Calculations on bulk diffusion of Au in fcc Rh with r²SCAN (remark: this method missed its lab check) yield an energy of the substitutional Au above the most stable state of Au there of 0.00 eV and an energy of the pair of substitutional Au and a vacancy on Rh sites above the most stable state of Au there of 1.56 eV.